Computed values

At the transition-state theory on optB88-vdW//r2SCAN+rVV10 level, the reaction O-H* + MoO2(acac)2 → O-MoO2(acac)* + Hacac (MoO2(acac)2 = bis(acetylacetonato)dioxomolybdenum) on TiN(111), with a full layer of O in the places of the next N, and H on one O in three (1.62 nm² cell, gas at 10 Pa) (remark: r2SCAN+rVV10 missed its lab check on sticking probabilities; a structure isn't fully relaxed; other bonds change too; the path was followed in a higher electronic state) shows a log kb (base 10, backward reaction, s⁻¹) at 250 °C of 1.6 and a log10 of the fraction of impinging molecules that react at 250 °C of -5.9.